crystal, system, functional, remark, result
"amorphous HfO₂ surface with OH groups at a density of 6.7 nm⁻², following the adsorption step Ru(DMBD)(CO)₃ → Ru(DMBD)(CO)₂* + CO", "reaction Ru(dmbd)(CO)2* + H2 → Ru(dmbd)(CO)(H2)* + CO, A = 1.19 nm², P = 10 Pa", transition-state theory on ωB97M-V//r2SCAN+rVV10, not checked against measurements; one patch of a glass that a learned potential made; the ligand could probably leave far faster unaided; the precursor's own reaction is doubtful; with estimated vibrations, "log10 k_fwd (k_fwd in s⁻¹, adsorbed reactant) at 250 °C -2.4"
α-cristobalite SiO2(101) with 4.9 OCH3 per nm², "reaction MoCl5 → MoCl4* + Cl* (opening one of the surface's Si-O bonds), 1.63 nm² cell", rev-vdW-DF2//r2SCAN+rVV10, r2SCAN+rVV10 missed its lab check on barriers; a lower path may exist, energy barrier with respect to the adsorbed state 2.92 eV; TS energy relative to separated reactants 2.30 eV
bare TiN(100), "MoO2Cl2 adsorbed on a full inhibitor layer of pyrrole (bound by pyrrole → C4H4N* + ½ H2; 3.9 per nm²), less one molecule per cell,, 1.78 nm² cell", rev-vdW-DF2//r2SCAN+rVV10, not checked against measurements, energy change on adsorption of the intact molecule (negative if bound) -3.08 eV
(2×2) oxygen-covered Ru(0001) surface (¼ ML in threefold hcp sites), "reaction [C4H9S]* + Ru(EtCp)2 → EtCp* + [C4H9S]Ru(EtCp) (Ru(EtCp)2 = bis(ethylcyclopentadienyl)ruthenium) at a full inhibitor layer of butanethiol (bound by BuSH → C4H9S* + ½ H2; 5.7 per nm²), A = 1.76 nm², P = 10 Pa", transition-state theory on r2SCAN+rVV10, "not checked against measurements; a surface atom is drawn up, over an unknown barrier; from a constrained structure, not a true saddle; the final products' energy is unknown; with estimated vibrations", "log10(net TOF / s⁻¹) at 150 °C, without competing reactions -87.6; log10(net TOF / s⁻¹) at 250 °C, without competing reactions -71.0; log10(net TOF / s⁻¹) at 350 °C, without competing reactions -59.6"